1. amorphous Al₂O₃ with 7.2 OH per 100 Å² of surface, reaction [C5H9O2]* + MoO2Cl2 → Cl* + [C5H9O2]MoO2Cl* at a full inhibitor layer of pivalic acid (bound by tBuCOOH + OH* → C5H9O2* + H2O; 3.6 per nm²), 1.11 nm² supercell, gas pressure 10 Pa: transition-state theory on r²SCAN+rVV10 (remark: not checked against measurements; a higher saddle may lie on the way; an unconfirmed saddle; one patch of a glass that a learned potential made; the product can fall back, so it assumes a further step that takes 1 s; the slab has a lower form; with estimated vibrations) log10(net TOF / s⁻¹) at 250 °C, without competing reactions -21.5, log10(net TOF / s⁻¹) at 400 °C, without competing reactions -19.7, log10(net TOF / s⁻¹) at 550 °C, without competing reactions -18.5
2. amorphous HfO₂ with 6.7 OH per 100 Å² of surface, reaction [C2H5S]* + HfCp(NMe2)3 → NMe2* + [C2H5S]Hf(C5H5)(NMe2)2 (HfCp(NMe2)3 = (cyclopentadienyl)tris(dimethylamido)hafnium) at a full inhibitor layer of ethanethiol (bound by EtSH + OH* → C2H5S* + H2O; 3.3 per nm²), 1.19 nm² supercell, gas pressure 10 Pa: transition-state theory on optB88-vdW//r²SCAN+rVV10 (remark: not checked against measurements; an unconfirmed saddle; one patch of a glass that a learned potential made; the separated products may be too high; with estimated vibrations) log10(net TOF / s⁻¹) at 150 °C, without competing reactions -8.4, log10(net TOF / s⁻¹) at 250 °C, without competing reactions -7.7, log10(net TOF / s⁻¹) at 350 °C, without competing reactions -7.1
3. bare Mo(110), reaction MoO2Br2 → MoOBr2* + O*, 1.12 nm² cell, gas at 10 Pa: transition-state theory on r²SCAN+rVV10 (remark: this method missed its lab check on sticking probabilities; a higher saddle may lie on the way; a structure isn't fully relaxed; an unconfirmed saddle; other bonds change too; the adsorbed molecule has a nearly broken bond; the product can fall back, so it assumes a further step that takes 1 s; with estimated vibrations) log10(net TOF / s⁻¹) at 150 °C, without competing reactions 4.0, log10(net TOF / s⁻¹) at 250 °C, without competing reactions 3.5, log10(net TOF / s⁻¹) at 350 °C, without competing reactions 3.0, log10(net TOF / s⁻¹) at 450 °C, without competing reactions 2.6
4. clean (110) surface of tungsten, reaction Hf(NO3)4 → HfN4O12* (with its ring open) at a full inhibitor layer of bis(dimethylamino)dimethylsilane (bound by SiMe2(NMe2)2 → SiC4H12N* + C2H6N*; 1.3 per nm²), less one molecule per cell,, 1.48 nm² supercell, gas pressure 10 Pa: transition-state theory on r²SCAN+rVV10 (remark: not checked against measurements; a product has no bond to the surface, and might desorb; an upper limit; other bonds change too; with estimated vibrations) log10(net TOF / s⁻¹) at 150 °C, without competing reactions 4.1, log10(net TOF / s⁻¹) at 250 °C, without competing reactions 4.0, log10(net TOF / s⁻¹) at 350 °C, without competing reactions 4.0
5. amorphous SiO₂ with 4.1 OH per 100 Å² of surface, reaction O-H* + AlMe2(OiPr) → O-AlMe(OiPr)* + CH4 (AlMe2(OiPr) = isopropoxodimethylaluminium) at a full inhibitor layer of acetic acid (bound by AcOH + OH* → C2H3O2* + H2O; 3.4 per nm²), less one molecule per cell,, 1.45 nm² supercell, gas pressure 10 Pa: transition-state theory on HSE06-D3(BJ)//r²SCAN+rVV10 (remark: not checked against measurements; one patch of a glass that a learned potential made; the slab has a lower form; with estimated vibrations) log10(net TOF / s⁻¹) at 150 °C, without competing reactions 3.0, log10(net TOF / s⁻¹) at 250 °C, without competing reactions 2.2, log10(net TOF / s⁻¹) at 350 °C, without competing reactions 1.5
6. clean (10-10) surface of ruthenium, reaction BuSH → C4H9S* + H* (by C-H scission; BuSH = butanethiol), 0.92 nm² supercell, gas pressure 10 Pa: transition-state theory on r²SCAN+rVV10 (remark: this method missed its lab check on sticking probabilities; assumes that the H is carried off; its electronic state is in doubt; r2SCAN+rVV10's magnetism here may be an artefact; with estimated vibrations) log10(net TOF / s⁻¹) at 150 °C, without competing reactions 4.4, log10(net TOF / s⁻¹) at 250 °C, without competing reactions 4.4, log10(net TOF / s⁻¹) at 350 °C, without competing reactions 4.3, log10(net TOF / s⁻¹) at 450 °C, without competing reactions 4.3
7. Cl-passivated Si(100)-2×1 with each dimer atom bonded to one Cl, reaction Mo(CO)6 → Mo(CO)5* + CO, 1.18 nm² supercell, gas pressure 10 Pa: transition-state theory on r²SCAN+rVV10 (remark: this method missed its lab check on sticking probabilities) log10(net TOF / s⁻¹) at 150 °C, without competing reactions -14.2, log10(net TOF / s⁻¹) at 250 °C, without competing reactions -11.3, log10(net TOF / s⁻¹) at 350 °C, without competing reactions -9.3, log10(net TOF / s⁻¹) at 450 °C, without competing reactions -7.8
8. clean (111) surface of copper, reaction pyridine → C5H4N* + H* (by C-H scission), 0.88 nm² supercell, gas pressure 10 Pa: transition-state theory on optB88-vdW//r²SCAN+rVV10 (remark: r2SCAN+rVV10 missed its lab check on sticking probabilities; assumes that the H is carried off) log10(net TOF / s⁻¹) at 150 °C, without competing reactions -3.8, log10(net TOF / s⁻¹) at 250 °C, without competing reactions -3.0, log10(net TOF / s⁻¹) at 350 °C, without competing reactions -2.4, log10(net TOF / s⁻¹) at 450 °C, without competing reactions -2.0
9. NH₂/NH-terminated amorphous Si₃N₄ (4.3 NH₂/nm², 4.3 NH/nm²), reaction N-H* + HfCp2Cl2 → N-Hf(C5H5)2Cl* + HCl (HfCp2Cl2 = dichlorobis(cyclopentadienyl)hafnium) at a full inhibitor layer of acetic acid (bound by AcOH + NH2* → C2H3O2* + NH3; 4.3 per nm²), 1.16 nm² supercell, gas pressure 10 Pa: transition-state theory on optB88-vdW//r²SCAN+rVV10 (remark: not checked against measurements; a higher saddle may lie on the way; a spectator ligand has slipped on or left its metal; its edge-sharing tetrahedra may be unusually reactive; one patch of a glass that a learned potential made; the slab has a lower form; with estimated vibrations) log10(net TOF / s⁻¹) at 150 °C, without competing reactions -33.0, log10(net TOF / s⁻¹) at 250 °C, without competing reactions -27.1, log10(net TOF / s⁻¹) at 350 °C, without competing reactions -23.2
10. amorphous TiO₂ with 4.1 OH per 100 Å² of surface, reaction O-H* + HfCl4 → O-HfCl3* + HCl, 1.46 nm² supercell, gas pressure 10 Pa: transition-state theory on ωB97M-V//r²SCAN+rVV10 (remark: r2SCAN+rVV10 missed its lab check on sticking probabilities; one patch of a glass that a learned potential made; with estimated vibrations) log10(net TOF / s⁻¹) at 150 °C, without competing reactions 4.1, log10(net TOF / s⁻¹) at 250 °C, without competing reactions 4.1, log10(net TOF / s⁻¹) at 350 °C, without competing reactions 4.1, log10(net TOF / s⁻¹) at 450 °C, without competing reactions 4.0
11. bare TiN(100) surface, reaction Mo(C6H6)2 → C12H11Mo* + H* (by C-H scission, on the surface's metal atoms) at a full inhibitor layer of acetylacetone (enol) (bound by Hacac → C5H7O2* + ½ H2; 3.4 per nm²), less one molecule per cell,, 1.78 nm² supercell, gas pressure 10 Pa: transition-state theory on r²SCAN+rVV10 (remark: not checked against measurements; a structure isn't fully relaxed; from a constrained structure, not a true saddle; its electronic state is in doubt; the final products' energy is unknown; with estimated vibrations) log10(net TOF / s⁻¹) at 150 °C, without competing reactions -29.0, log10(net TOF / s⁻¹) at 250 °C, without competing reactions -23.4, log10(net TOF / s⁻¹) at 350 °C, without competing reactions -19.6
12. AlN(0001), with NH2 on three in four of the top Al atoms and NH3 on the rest, reaction N-H* + HfCpCl3 → N-HfCl3* + CpH (HfCpCl3 = trichloro(cyclopentadienyl)hafnium), 1.00 nm² cell, gas at 10 Pa: transition-state theory on optB88-vdW//r²SCAN+rVV10 (remark: r2SCAN+rVV10 missed its lab check on sticking probabilities; the polar slab has an unscreened field; the saddle may be that of another motion; with estimated vibrations) log10(net TOF / s⁻¹) at 150 °C, without competing reactions -12.8, log10(net TOF / s⁻¹) at 250 °C, without competing reactions -11.0, log10(net TOF / s⁻¹) at 350 °C, without competing reactions -9.7, log10(net TOF / s⁻¹) at 450 °C, without competing reactions -8.8